Calculated properties

Q: What does hybrid DFT (HSE06) give for a Sb-for-B substitution in cubic boron arsenide (spin magnetic moments of 1 and 0 μB in charge states +1 and 0, respectively)?
A: The mass-weighted atomic displacement between the relaxed +1 and 0 charge states is 5.17 amu^½ Å and the ΔR$_{max}$ between charge states +1 and 0 is 0.45 Å.

Q: What does DFT (r2SCAN) give for an O atom (bonded to 2 In and 1 Ga; 2.93 Å from the defect) at interstitial H (charge -1; as H on metal; nearest metals Ga at 1.7 Å, In at 1.8 Å, Ga at 2.7 Å, In at 3.1 Å and Ga at 3.3 Å) in amorphous In-Ga oxide (In:Ga = 1:1) (remark: such values missed their lab check; a learned potential made the glass; usually not the lowest form at this charge; includes a lasting rearrangement of the glass)?
A: The ¹⁷O quadrupole coupling constant (C_Q) is 5.92 MHz and the EFG asymmetry parameter η is 0.21.

Q: What does HSE06-D3(BJ)//r2SCAN+rVV10 give for the reaction H(g) + Cl* → HCl(g) (abstraction by a radical) at a surface C atom on otherwise H-covered diamond(001)-2×1 (a neighbouring C bears H, 1.01 nm² cell) (remark: not checked against measurements)?
A: The adsorption energy before reaction (negative if bound) is -0.02 eV, the energy of reaction between isolated reactants and isolated products is -0.54 eV, the reaction energy excluding product desorption (separated reactants to adsorbed products) is -0.72 eV and the energy required to desorb the gaseous product is 0.18 eV.

Task: estimate the ωB97M-V/SMD//B3LYP-D4 result for Si–N bond cleavage by aqueous HF$_2$⁻ in the silicon nitride cluster model Si(OH)$_3$-NHSiH$_3$ (with 6 extra explicit water molecules and 1 M etchant, via an associative route) (remark: this method missed its lab check).
Answer: electronic energy of the reactant complex relative to the isolated reactants -49.4 kJ/mol, E$_{el}$(TS1, Si-F formation) − E$_{el}$(separated reactants) -19.1 kJ/mol, ΔE$_{elec}$ of the intermediate (adduct) vs. separated reactants -75.4 kJ/mol, electronic energy of the second saddle point (Si-N breaking) relative to the separated-reactant asymptote -53.7 kJ/mol and E$_{el}$(product complex) − E$_{el}$(separated reactants) -82.3 kJ/mol

Task: estimate the r2SCAN+rVV10 result for a C atom (bonded to 3 H and Si; one of 3 alike) of intact adsorbed SiMe3(NMe2) on bare (001) surface of monoclinic HfO$_2$ (surface concentration Γ = 0.95 nm⁻²) (remark: the surface is metastable, as it has a lower form; a bond of the surface opens).
Answer: shortest C–H bond length 1.09 Å, maximum C–H bond length 1.10 Å, d_C-Si 1.87 Å and vertical distance above the highest heavy atom of the adsorbate-free surface 2.3 Å

Task: estimate the r2SCAN with semicore states result for an O atom (bonded to 3 Ga at 1.82 to 2.01 Å) in amorphous Ga-Zn mixed oxide with a molar Ga-to-Zn ratio of 5:1 (no defects, quench #3) (remark: such values missed their lab check; a learned potential made the glass).
Answer: ¹⁷O quadrupole coupling constant (C_Q) 6.85 MHz

Task: estimate the PBEsol on HSE06 geometries result for a S-for-O substitution paired with a Ge-for-Si substitution in alpha-quartz silica (space group P3$_2$21, No. 154) (charge -1, spin 1/2, about C1 symmetry, nucleus: O with 2 Si at 1.61 Å, 3.42 Å from the atom with the most spin) (remark: a lower, rearranged state exists).
Answer: isotropic part of the ¹⁷O hyperfine tensor -9.08 MHz, anisotropic part b of the ¹⁷O hyperfine interaction (A∥ = a$_{iso}$ + 2b) -0.74 MHz, ¹⁷O quadrupolar coupling constant C$_Q$ -5.22 MHz and spin density integrated over the atom's Voronoi cell 0.016 electrons

Q: What does PBEsol on HSE06 geometries give for a Ti-for-Ga substitution in gallium phosphide (charge 0, spin 1/2, about D2 symmetry, nucleus: P with 3 Ga at 2.35 to 2.37 Å and 1 Ti at 2.42 Å, 2.42 Å from the atom with the most spin, mean of 4 alike) (remark: another electronic state than HSE06's; the isotropic part lacks core polarization; in a test radical the isotropic part was over 25% off the all-electron value)?
A: The isotropic hfcc a(³¹P) is -45.7 MHz and the dipolar ³¹P hyperfine coupling T (A∥ = A$_{iso}$ + 2T) is -2.91 MHz.

Q: What does DFT (r2SCAN) give for an O atom (bonded to 1 In and 2 Zn; 3.79 Å from the defect) at interstitial H (charge -1; as a hydroxyl; nearest metals Ga at 2.4 Å, Ga at 2.7 Å, Ga at 2.7 Å, Zn at 2.7 Å and Zn at 2.7 Å) in amorphous In-Ga-Zn oxide (In:Ga:Zn = 1:3:2) (remark: not checked against measurements; a learned potential made the glass; metals trap two of the electrons, and in HSE06 such forms are almost never as stable as charge +1; includes a lasting rearrangement of the glass; without the cell's charged background, about 0.2 eV higher per unit of positive charge; with the core hole its sign may differ)?
A: The O 1s binding energy shift in the initial-state approximation, relative to the O mean in the pristine film is -0.84 eV and the ΔE$_B$(O 1s, initial state) with respect to the same site in the defect-free cell is 0.14 eV.

Q: What does optB88-vdW//rev-vdW-DF2 give for the reaction Si$_3$H$_8$* → SiH$_3$SiH$_2$SiH$_2$* + H* on Si-terminated CoSi$_2$(111) precovered with 1.3 iPr-amd per nm² (1.49 nm² cell, iPr-amd: N,N'-diisopropylacetamidinate) (remark: the same calculation in rev-vdW-DF2 missed its lab check on clean surfaces' barriers; the clean surface's cell may differ in width; the clean surface's value is doubtful)?
A: The transition-state energy relative to that on the clean surface, both referenced to the gas phase is 0.39 eV.

Task: estimate the PBEsol on rescaled r2SCAN geometries result for (111) cleavage through a layer of substitutional Ni on Al sites in aluminum (space group Fm-3m, No. 225) (3.63 Ni atoms/nm² (1 per 4 primitive surface cells), charge-neutral supercell, cleaved between atomic layers 2.30 Å apart) (remark: not checked against measurements).
Answer: relaxed work of separation W$_{sep}$ (both surfaces combined) 2.06 J m⁻²

Task: estimate the hybrid DFT (HSE06) result for Pt in an interstitial position in gallium nitride (charge +1, spin 1/2, about C1 symmetry, nucleus: Ga with 4 N at 1.92 to 1.98 Å and 1 Pt at 2.65 Å, 2.65 Å from the atom with the most spin) (remark: the isotropic part lacks core polarization).
Answer: ⁶⁹Ga principal hyperfine coupling constant (smallest in magnitude) -20.6 MHz, ⁶⁹Ga principal hyperfine coupling constant (second largest in magnitude) -21.7 MHz and largest-magnitude principal value of the ⁶⁹Ga hyperfine tensor -22.7 MHz

Q: What does DFT (PBEsol) give for B diffusion along the Σ7 (321)[-111] symmetric tilt grain boundary in bcc W (remark: the same calculation in r2SCAN missed its lab check)?
A: The [-111] diffusion activation energy, migration plus any defect formation is 0.88 eV, the [1-45] diffusion activation energy, migration plus any defect formation is 4.37 eV, the minimum activation energy over directions, referenced to bulk diffusion is -0.72 eV and the segregation-corrected activation energy difference, Q$_{gb}$ + E$_{seg}$ − Q$_{bulk}$ (easiest direction) is -4.21 eV.

Q: What does B3LYP-D4/C-PCM give for the intermediate in the aqueous cleavage of the Si-H bond of Si(SiH3)F2-H (a cluster model of silicon) by water (helped by H3PO4) (3 further explicit waters, etchant at 1 mol/L, associative path; at this point: adduct)?
A: The silicon–hydrogen separation along the bond to the leaving group is 1.481 Å, the length of the new Si-O bond is 1.705 Å and the angle θ between the newly formed bond and the bond to the leaving group (LG) is 117 deg.

Q: What does hybrid DFT (HSE06) give for a Br-for-As substitution in indium arsenide (net charge +2 e)?
A: The direction-independent on-site spring constant k of bromine is 2.0 eV/Å².

Q: What does ωB97X-D3(BJ) give for the transition state of the gas-phase protolysis Al(CH3)2(NH2) + NH3 → Al(CH3)(NH2)2 + CH4 (singlet path)?
A: The length of the breaking Al–C bond is 2.18 Å, the breaking-bond Al-C MBO is 0.59, the length of the breaking H–N bond is 1.32 Å, the breaking-bond H-N MBO is 0.41, the forming Al–N bond length is 1.92 Å and the Mayer bond order between the bond-forming Al and N atoms is 0.68.

Q: What does r2SCAN+rVV10 with PBEsol's Born charges and ε∞ give for perovskite-structured GdScO$_3$ (single-domain Pnma film, (110) epitaxy, isotropic in-plane strain +2%, pseudocubic b ≥ a, lattice vectors held fixed, 0 K) (remark: not checked against measurements)?
A: The large-signal ε$_r$ (E ⊥ film plane, ±1 MV/cm) is 24.0, the induced OOP polarization at a bias field of 1 MV/cm is 2.03 μC/cm² and the out-of-plane energy storage density at 1 MV/cm is 1.02 J/cm³.

Q: What does DFT (r2SCAN) give for Zr diffusing by the vacancy mechanism in CNTi$_2$ (space group I4$_1$/amd, No. 141) (alloy with ordered site occupancy, diffusing atom at a Ti lattice site, forming a pair with a missing Ti atom) (remark: this method missed its lab check)?
A: The activation energy of diffusion at a fixed vacancy concentration is 4.52 eV.

Task: estimate the r2SCAN with HSE06 band edges result for B in an interstitial position in ordered In$_{0.25}$Al$_{0.75}$P (space group P-43m, No. 215) (chemically ordered alloy, elemental reservoirs (Δμ$_i$ = 0 for all species)) (remark: a lower state may be missing; not checked against measurements).
Answer: formation energy (E$_F$ = E$_g$/2) 3.45 eV and thermodynamically stable charge state at E$_F$ = E$_{VBM}$ + E$_g$/2 1 e

Task: estimate the r2SCAN+rVV10 result for a gain peak (mostly the C-H stretch of CH bonded to two C) in the infrared difference spectrum (after less before, reacting groups only, field normal to the surface, 20 cm-1 line width) of the step Si-H* + SiPh(OMe)3 → Si-SiPh(OMe)2* + MeOH on 2×1-reconstructed (100) face of silicon with one hydrogen atom chemisorbed on every dimer atom (cell area 1.2 nm²) (remark: the product may have lower forms).
Answer: harmonic normal-mode frequency 3172 cm-1

Q: What does r2SCAN+rVV10 give for a free-standing (101) film of 4 cation layers cut from polar orthorhombic (Pca21) ZrO2 (polar axis c, 1×2 cell, with 1 × (O²⁻ added on the positive face and O²⁻ taken off on the negative face) per 74 Å² cell) (remark: not checked against measurements; it may have no barrier to the lower form; only metastable)?
A: The excess energy over the most stable geometry identified for the same slab is 69 meV per cation.

Q: What does LAK on r2SCAN geometries give for an In atom (bonded to 5 O at 2.04 to 2.25 Å) in a-InGaZnO (In:Ga:Zn = 1:1:2) (no defects, quench #8) (remark: such values missed their lab check, which had only other elements; a learned potential made the glass)?
A: The ¹¹⁵In nuclear quadrupole coupling constant (C_Q) is 143 MHz.

Q: What does ωB97M-V//r2SCAN+rVV10 give for H$_2$O$_2$ on fluorinated anatase TiO$_2$(101), 5.2 terminal + 5.2 bridging F per nm² (undissociated, 0.86 molecules/nm²) (remark: not checked against measurements)?
A: The electronic adsorption energy ΔE$_{ads}$, exothermic negative is -0.33 eV.

Task: estimate the r2SCAN on HSE06 geometries result for a Cr-for-Al substitution in aluminum nitride (charge -1, spin 2, about C3v symmetry, nucleus: N with 4 Al at 1.87 to 1.90 Å, 4.8 Å from the atom with the most spin, mean of 6 alike).
Answer: ¹⁴N quadrupole coupling constant e²qQ/h -0.32 MHz and spin density integrated over the atom's Voronoi cell 0.004 electrons

Task: estimate the r2SCAN+rVV10 result for the reaction O-GaEt2* + H2O → O-GaEt(OH)* + C2H6 (co-reactant's ligand exchange; following O-H* + GaEt3 → O-GaEt2* + C2H6; the grafted Ga is bonded to one O and one OH of the surface) on (0001) surface of α-Al$_2$O$_3$, hydroxylated with 15.3 bridging OH per nm² (1.37 nm² supercell) (remark: not checked against measurements; includes a rearrangement of the surface).
Answer: reactant adsorption energy (negative if bound) -0.74 eV

Task: estimate the hybrid DFT (HSE06) result for interstitial-type O defect near the boundary of non-crystalline HfO$_2$ on non-crystalline In$_2$O$_3$ (in a-In$_2$O$_3$ 6.8 Å from interface 1, nearest neighbours 1 In + 2 O when q = +2, 4 In when q = -2, E$_F$ set at the a-In$_2$O$_3$ valence-band edge, reference O$_2$ molecules) (remark: one site in one model; the defect moves or rebonds away from this site; not checked against measurements).
Answer: ΔE$_f$, charge state +1 -0.29 eV and ΔE$_f$, charge state 0 0.85 eV

Task: estimate the DFT (PBEsol) result for the band of the bend of OH bonded to Ga and In (the lower in wavenumber of 2 such; one mode per cell) at the reacting site before the step O-H* + Si2Cl6 → O-Si(SiCl3)Cl2* + HCl (SiCl3 = trichlorosilyl) on amorphous InGaZnO$_4$ surface with 6.9 OH groups per nm² (cell area 1.2 nm²) (remark: not checked against measurements; one small patch, and a learned potential made the glass; less sure, as it couples to atoms that were held; rough, from few k-points).
Answer: I$_{IR}$ per cell (in-plane, x + y) 55 km/mol

Task: estimate the G0W0@ωB97X-D3(BJ)//ωB97X-D3(BJ) result for gaseous YH(tBu)2 (name: bis(tert-butyl)hydridoyttrium) (remark: not checked against measurements).
Answer: binding energy of occupied level 7, counted from the highest, with levels of like energy grouped 15.0 eV, binding energy of occupied level 8, counted from the highest, with levels of like energy grouped 15.4 eV, binding energy of occupied level 9, counted from the highest, with levels of like energy grouped 17.8 eV, binding energy of occupied level 10, counted from the highest, with levels of like energy grouped 22.1 eV, binding energy of occupied level 11, counted from the highest, with levels of like energy grouped 22.5 eV and binding energy of occupied level 12, counted from the highest, with levels of like energy grouped 24.9 eV

Task: estimate the LC-ωPBE-D3(BJ)/SMD//B3LYP-D4 result for the aqueous cleavage of the Si-Si bond of SiH2(NH2)-SiH3 (a cluster model of silicon-rich nitride) by F⁻ (3 further explicit waters, etchant at 1 mol/L, associative path) (remark: this method missed its lab check).
Answer: ΔG of the reactant complex vs. separated reactants (25 °C) 33.1 kJ/mol, Gibbs free energy change at 25 °C from the separated reactants to transition state 1 (Si-F bond-forming step) 55.4 kJ/mol, G$_{rel}$ of the 1st intermediate (adduct, T = 25 °C, referenced to separated reactants) 41.7 kJ/mol, Gibbs free energy of the second transition state (H transfer) relative to the separated reactants at 25 °C 53.1 kJ/mol, free energy of intermediate 2 (an adduct) with respect to the isolated reactants at 25 °C 37.7 kJ/mol and TS3 free energy referenced to the free reactants (Si-O bond making, 25 °C) 74.3 kJ/mol

Task: estimate the hybrid DFT (HSE06) result for a native O interstitial paired with a Zr-for-Y substitution in cubic yttrium oxide (space group Ia-3, No. 206) (most stable configuration of each charge state) (remark: not checked against measurements).
Answer: (+1/-1) defect level above the top of the valence band 1.84 eV, rate of change with pressure of E$_T$ − E$_V$ for the (+1/-1) level 1 meV/GPa and pressure coefficient of the depth of the (+1/-1) charge transition level below the conduction band edge 28 meV/GPa

Q: What does r2SCAN with semicore states give for an O atom (bonded to 1 Ga and 2 Zn at 1.85 to 1.93 Å) in amorphous Ga-Zn mixed oxide with a molar Ga-to-Zn ratio of 1:5 (no defects, quench #6) (remark: such values missed their lab check; a learned potential made the glass)?
A: The ¹⁷O quadrupole coupling constant (C_Q) is 3.39 MHz.

Q: What does LAK on r2SCAN geometries give for an H on metal at interstitial H (charge -1) in a-InGaZnO (In:Ga:Zn = 10:1:1) (remark: such values missed their lab check, which had only other elements; a learned potential made the glass; some sites aren't minima in HSE06; some sites include a lasting rearrangement of the glass; most sites probably have a lower form)?
A: The absolute ²H quadrupole coupling constant C_Q, averaged over 28 sites is 0.052 MHz, the lowest absolute value of C_Q(²H) across 28 sites is 0.021 MHz, the ²H quadrupole coupling e²qQ/h (C_Q), largest magnitude among 28 sites is 0.099 MHz, the 1σ dispersion in the magnitude of C_Q (e²qQ/h) for ²H over 28 sites is 0.018 MHz, the size of the quadrupole coupling C_Q of ²H, mean over the 5 sites where it's bonded to 1 In is 0.054 MHz and the size of the quadrupole coupling C_Q of ²H, mean over the 16 sites where it's bonded to 2 In is 0.053 MHz.